Computed values

compound; symmetry; system; functional; remark; ²⁹Si isotropic hyperfine coupling constant [MHz]; anisotropic HF interaction constant b for ²⁹Si (defined by A∥ = a + 2b) [MHz]
4H-SiC; -; Pd at the Si position, 4H polytype, charge +1, spin 1/2, on the hexagonal site of Si, about C3v symmetry, nucleus: Si with 4 C at 1.86 to 1.88 Å, 1.86 Å from the atom with the most spin, mean of 3 alike; HSE06; the isotropic part lacks core polarization; 18.5; -0.17
diamond cubic Si; Fd-3m; Au on Si's site next to In on Si's site, charge -1, spin 1/2, about Cs symmetry, nucleus: Si with 4 Si at 2.32 to 2.36 Å, 4.7 Å from the atom with the most spin, mean of 2 alike; DD-PBE0 on HSE06 geometries; the isotropic part lacks core polarization; -12.9; -2.48